In4GaN5 [I-4] | r2SCAN | ρ_calc 6.763 g/cm3 | average nearest-neighbor distance 2.060 angstrom | a-axis lattice constant 7.743 angstrom | length of lattice vector c 4.907 angstrom | mean bond length between the N site and its 4 nearest neighbours 2.125 angstrom
hexagonal TaCoAl [P-62m] | PBEsol | ρ_calc 10.63 g/cm3 | average nearest-neighbor distance 2.478 angstrom | a-axis lattice constant 6.671 angstrom | length of lattice vector c 3.244 angstrom | mean bond length between the Ta site and its 13 nearest neighbours 2.813 angstrom
orthorhombic Cu3SbSe4 [Pmm2] | r2SCAN | ρ_calc 5.705 g/cm3 | average nearest-neighbor distance 2.415 angstrom [experiment: Cu3SbSe4 (I-42m): density 6 g/cm³ (298 K, pycnometric)]
tetragonal Ba2HgSe2F2 [P-4m2] | r2SCAN | ρ_calc 6.341 g/cm3 | average nearest-neighbor distance 2.676 angstrom | a-axis lattice constant 4.338 angstrom | mean bond length between the Hg site and its 4 nearest neighbours 2.718 angstrom
chalcopyrite CdSiAs2 [I-42d] | r2SCAN | ρ_calc 5.029 g/cm3 | average nearest-neighbor distance 2.437 angstrom | a-axis lattice constant 5.919 angstrom | length of lattice vector c 10.94 angstrom | mean bond length between the Cd site and its 4 nearest neighbours 2.650 angstrom [experiment: density 5.12 g/cm³ (chalcopyrite, from lattice constants), a = 5.884, c = 10.882 Å (chalcopyrite, 298 K)]
triclinic Li2HgSiSeTe3 [P1] | PBEsol | ρ_calc 5.109 g/cm3 | average nearest-neighbor distance 2.488 angstrom | a-axis lattice constant 7.045 angstrom | cell length b 7.297 angstrom | length of lattice vector c 9.251 angstrom | avg. 1NN shell distance (Li site) 2.851 angstrom
tetragonal Nb4Ga4BiSb3 [I4mm] | r2SCAN | ρ_calc 8.652 g/cm3 | average nearest-neighbor distance 2.773 angstrom | a-axis lattice constant 5.292 angstrom | length of lattice vector c 16.79 angstrom | mean bond length between the Ga site and its 8 nearest neighbours 2.735 angstrom
triclinic VMo3B4 [P-1] | r2SCAN | ρ_calc 7.910 g/cm3 | average nearest-neighbor distance 2.046 angstrom | a-axis lattice constant 5.416 angstrom | cell length b 5.418 angstrom | length of lattice vector c 5.867 angstrom
monoclinic Sr3Al2In4 [C2/m] | PBEsol | ρ_calc 5.113 g/cm3 | average nearest-neighbor distance 2.969 angstrom | a-axis lattice constant 11.67 angstrom | cell length b 4.864 angstrom | length of lattice vector c 9.355 angstrom | lattice angle β of the conventional cell 108.4 degrees
orthorhombic Fe7Co2Al3 [Immm], Immm ordering, 33% unlike pairs | PBEsol | ρ_calc 7.269 g/cm3 | average nearest-neighbor distance 2.426 angstrom | a-axis lattice constant 3.996 angstrom | cell length b 5.634 angstrom | length of lattice vector c 11.97 angstrom
tetragonal Re5Ni [P4/mmm] | PBEsol | ρ_calc 19.69 g/cm3 | average nearest-neighbor distance 2.660 angstrom | a-axis lattice constant 2.716 angstrom | length of lattice vector c 11.32 angstrom | mean bond length between the Re site and its 12 nearest neighbours 2.712 angstrom
orthorhombic Li2ZnGeSe4 [Pmn21] | HSE06 | ρ_calc 4.154 g/cm3 | average nearest-neighbor distance 2.404 angstrom | a-axis lattice constant 7.868 angstrom | cell length b 7.195 angstrom | length of lattice vector c 6.607 angstrom | mean bond length between the Li site and its 4 nearest neighbours 2.534 angstrom [experiment: Li2ZnGeSe4 (monoclinic, Pc): density 4.193 g/cm³ (calculated from X-ray cell)]
Sr4CuAuAs2 [I4mm] | r2SCAN | ρ_calc 5.708 g/cm3 | average nearest-neighbor distance 3.114 angstrom | a-axis lattice constant 7.648 angstrom | length of lattice vector c 15.14 angstrom
tetragonal YSc2InP [P4/mmm] | r2SCAN | ρ_calc 4.282 g/cm3 | average nearest-neighbor distance 2.691 angstrom | a-axis lattice constant 4.917 angstrom | length of lattice vector c 5.206 angstrom | mean bond length between the P site and its 6 nearest neighbours 2.507 angstrom
Li2PbCrO4 [I-42m] | HSE06 | ρ_calc 5.788 g/cm3 | average nearest-neighbor distance 1.928 angstrom | a-axis lattice constant 5.265 angstrom | length of lattice vector c 6.977 angstrom | mean bond length between the Pb site and its 8 nearest neighbours 2.677 angstrom
tetragonal Pu4LuCo3 [I4/mcm] | PBEsol (remark: doubtful) | ρ_calc 14.80 g/cm3 | average nearest-neighbor distance 2.665 angstrom | a-axis lattice constant 10.13 angstrom | length of lattice vector c 5.804 angstrom | mean bond length between the Lu site and its 6 nearest neighbours 2.784 angstrom
trigonal HgAsN [P3m1] | PBEsol | ρ_calc 9.123 g/cm3 | average nearest-neighbor distance 2.299 angstrom | a-axis lattice constant 2.964 angstrom | length of lattice vector c 6.928 angstrom | mean bond length between the N site and its 3 nearest neighbours 1.967 angstrom
trigonal Sn2NbSe2Te4 [P3m1] | r²SCAN+D3(BJ) | ρ_calc 6.473 g/cm3 | average nearest-neighbor distance 2.821 angstrom | a-axis lattice constant 3.875 angstrom | length of lattice vector c 19.70 angstrom | mean bond length between the Sn site and its 6 nearest neighbours 2.816 angstrom
AlIrLi2 [I4/mmm] | r2SCAN | ρ_calc 7.079 g/cm3 | average nearest-neighbor distance 2.527 angstrom | a-axis lattice constant 3.574 angstrom | length of lattice vector c 8.562 angstrom | mean bond length between the Al site and its 12 nearest neighbours 2.701 angstrom
rhombohedral Ba2PBr [R-3m] | HSE06 | ρ_calc 4.260 g/cm3 | average nearest-neighbor distance 3.269 angstrom | a-axis lattice constant 4.687 angstrom | mean bond length between the P site and its 6 nearest neighbours 3.179 angstrom [experiment: density 4.33 g/cm³ (anti-α-NaFeO2 type), a = 4.67, c = 23.38 Å (anti-α-NaFeO2 type)]
rhombohedral LaCuF6 [R-3m] | HSE06 | ρ_calc 5.455 g/cm3 | average nearest-neighbor distance 1.964 angstrom | a-axis lattice constant 7.021 angstrom | length of lattice vector c 6.770 angstrom | mean bond length between the La site and its 12 nearest neighbours 2.620 angstrom
Mo2ZnC [R3m] | r2SCAN | ρ_calc 8.506 g/cm3 | average nearest-neighbor distance 2.273 angstrom | a-axis lattice constant 3.001 angstrom | length of lattice vector c 20.22 angstrom | mean bond length between the Zn site and its 13 nearest neighbours 2.928 angstrom
rhombohedral Co2IrAl4 [R-3m] | r2SCAN | ρ_calc 7.417 g/cm3 | average nearest-neighbor distance 2.424 angstrom | a-axis lattice constant 4.082 angstrom | length of lattice vector c 19.46 angstrom | mean bond length between the Ir site and its 14 nearest neighbours 2.667 angstrom
tetragonal Ag7Pt2 [I4/mmm] | r2SCAN | ρ_calc 12.63 g/cm3 | average nearest-neighbor distance 2.846 angstrom | a-axis lattice constant 2.853 angstrom | length of lattice vector c 37.00 angstrom | mean bond length between the Pt site and its 12 nearest neighbours 2.846 angstrom